Simulation summary

P42/mnm TaO2(110) on P63mc AlN(11-20) was studied in r2SCAN+rVV10, where its minimum interfacial distance equals 1.81 angstrom and its dipole potential step across the interface equals 0.615 eV.

orthorhombic ZnIn2SnO6 (space group Ibca) was studied in r²SCAN, where its computed energy band gap equals 1.51 eV.